DFT results

With r2SCAN with spin–orbit coupling, we obtain for electrons as charge carriers in Ge$_{5}$Te$_{4}$Se (I4/mmm) (remark: The undoped crystal's own electrons and holes change the coefficient by 10 μV/K or more up to 10¹⁹ per cm³ at 300 K, up to 10²⁰ at 600 K and up to 10²⁰ at 900 K, and the second set's often at heavier doping and lower temperature too. Those values, of which some even have their sign reversed, hang on the gap, and on giving electrons and holes the same relaxation time. r2SCAN usually makes a gap too narrow. HSE06 gives these bands a gap of 0.25 eV) an absolute Seebeck coefficient S(T = 600 K) at doping level N = 1e+19 cm⁻³ of 30 uV/K.
With r2SCAN with spin–orbit coupling, we obtain for valence-band holes in beta-GaS (P6$_{3}$/mmc) an absolute Seebeck coefficient S(T = 600 K) at doping level N = 1e+21 cm⁻³ of 58 uV/K.
With HSE06 with spin–orbit coupling, we obtain for holes in LaAgO2 (P63/mmc) an absolute Seebeck coefficient S(T = 600 K) at doping level N = 1e+18 cm⁻³ of 821 uV/K, an absolute Seebeck coefficient S(T = 600 K) at doping level N = 1e+19 cm⁻³ of 622 uV/K, an absolute Seebeck coefficient S(T = 600 K) at doping level N = 1e+20 cm⁻³ of 424 uV/K and an absolute Seebeck coefficient S(T = 600 K) at doping level N = 1e+21 cm⁻³ of 225 uV/K.
Calculations on electrons in PtO (P42/mmc) with HSE06 with spin–orbit coupling yield an absolute Seebeck coefficient S(T = 600 K) at doping level N = 1e+18 cm⁻³ of -724 uV/K, an absolute Seebeck coefficient S(T = 600 K) at doping level N = 1e+19 cm⁻³ of -526 uV/K, an absolute Seebeck coefficient S(T = 600 K) at doping level N = 1e+20 cm⁻³ of -329 uV/K and an absolute Seebeck coefficient S(T = 600 K) at doping level N = 1e+21 cm⁻³ of -145 uV/K.